r²SCAN gives AlIrO4 (I41md) a nearest-neighbour Al–O distance of 1.86 Å and a nearest-neighbour Ir–O distance of 1.91 Å.

r2SCAN+rVV10 gives C8H10N16O5 (C2/c) a nearest-neighbour H–O distance of 0.97 Å, a nearest-neighbour H–N distance of 1.01 Å, a nearest-neighbour O–N distance of 1.24 Å, a minimum N–N interatomic distance of 1.31 Å and a nearest-neighbour C–N distance of 1.32 Å.

r2SCAN+rVV10 predicts that Cs2CeAg2Se4 (C2/m) has a nearest-neighbour Ag–Se distance of 2.64 Å, a nearest-neighbour Ce–Se distance of 2.87 Å and a nearest-neighbour Cs–Se distance of 3.59 Å.

r²SCAN gives Sc6Pd5Pt (Immm) a nearest-neighbour Sc–Pt distance of 2.83 Å and a nearest-neighbour Sc–Pd distance of 2.84 Å.

r²SCAN gives Sc4NiPt2Ag (R-3m) a nearest-neighbour Sc–Ni distance of 2.74 Å, a nearest-neighbour Sc–Pt distance of 2.75 Å and a nearest-neighbour Sc–Ag distance of 2.88 Å.

r2SCAN+rVV10 gives C4H9N3O2 (P21/c) a nearest-neighbour H–N distance of 1.02 Å, a nearest-neighbour C–H distance of 1.09 Å, a nearest-neighbour C–O distance of 1.25 Å and a nearest-neighbour C–N distance of 1.33 Å.

r²SCAN gives CoC4N6 (Pnnm) a nearest-neighbour C–N distance of 1.16 Å and a nearest-neighbour Co–N distance of 2.06 Å.

r²SCAN predicts that RbPuO3Cl (P21/m) has a nearest-neighbour Pu–O distance of 1.77 Å, a nearest-neighbour Rb–O distance of 2.84 Å and a nearest-neighbour Cl–O distance of 2.94 Å.

r²SCAN gives Pt2Ag4Au3 (P-1) a minimum Pt–Pt interatomic distance of 2.82 Å, a minimum Ag–Ag interatomic distance of 2.84 Å, a nearest-neighbour Ag–Au distance of 2.85 Å and a nearest-neighbour Pt–Au distance of 2.86 Å.

r²SCAN gives MnAu8Zn2 (C2/m) a nearest-neighbour Au–Zn distance of 2.68 Å and a nearest-neighbour Mn–Au distance of 2.78 Å.

r²SCAN gives Ba8Sn2P (C2/m) a nearest-neighbour Ba–P distance of 3.32 Å and a nearest-neighbour Ba–Sn distance of 3.56 Å.

r2SCAN+U predicts that FeAuO3 (C2/m) has a nearest-neighbour Fe–O distance of 1.91 Å and a nearest-neighbour Au–O distance of 1.97 Å.

r²SCAN predicts that YbNbF7 (P21/m) has a nearest-neighbour Nb–F distance of 1.90 Å and a nearest-neighbour Yb–F distance of 2.15 Å.

r²SCAN predicts that Nb6CrRu5 (Cmmm) has a nearest-neighbour Nb–Cr distance of 2.65 Å and a nearest-neighbour Nb–Ru distance of 2.68 Å.

r²SCAN predicts that Ba3Tc2O7 (I4/mmm) has a nearest-neighbour Tc–O distance of 2.02 Å and a nearest-neighbour Ba–O distance of 2.71 Å.

r2SCAN+rVV10 gives K2ReOCl5 (Pnma) a nearest-neighbour Re–O distance of 1.66 Å, a nearest-neighbour Re–Cl distance of 2.37 Å and a nearest-neighbour K–Cl distance of 3.17 Å.

r2SCAN+U gives SrAcNiO4 (I4mm) a nearest-neighbour Ni–O distance of 1.94 Å, a nearest-neighbour Ac–O distance of 2.47 Å and a nearest-neighbour Sr–O distance of 2.54 Å.

r2SCAN+rVV10 predicts that BaCeAg2Cl8 (P-1) has a nearest-neighbour Ag–Cl distance of 2.60 Å, a nearest-neighbour Ce–Cl distance of 2.70 Å and a nearest-neighbour Ba–Cl distance of 3.06 Å.

r2SCAN+rVV10 gives Zn(NH3)2Se4 (P21) a nearest-neighbour N–H distance of 1.02 Å, a nearest-neighbour Zn–N distance of 2.04 Å and a minimum Se–Se interatomic distance of 2.35 Å.

r²SCAN gives FeAuAl2 (P4/mmm) a nearest-neighbour Fe–Al distance of 2.51 Å and a nearest-neighbour Au–Al distance of 2.74 Å.

r²SCAN gives Nd4GaSbS9 (Aea2) a nearest-neighbour Ga–S distance of 2.28 Å, a nearest-neighbour Sb–S distance of 2.45 Å and a nearest-neighbour Nd–S distance of 2.78 Å.

r2SCAN+rVV10 gives K3NdTb2S6 (C2/m) a nearest-neighbour Tb–S distance of 2.77 Å, a nearest-neighbour Nd–S distance of 2.84 Å and a nearest-neighbour K–S distance of 3.14 Å.

r2SCAN+U predicts that TlNpCl6 (P-31c) has a nearest-neighbour Np–Cl distance of 2.53 Å and a nearest-neighbour Tl–Cl distance of 3.22 Å.

r²SCAN gives BaPtP (P-6m2) a nearest-neighbour Pt–P distance of 2.40 Å and a nearest-neighbour Ba–Pt distance of 3.41 Å.